Calculated properties

We ran HSE06 hybrid DFT on Ce₂HfO₆ (No. 139) and found that its calculated Eg^dir is 3.63 eV. We ran r2SCAN+rVV10 on BiCdO2Cl (I4mm) and found that its crystallographic density Dx is 7.31 g/cm3 and its E_coh per atom is 3.51 eV/atom.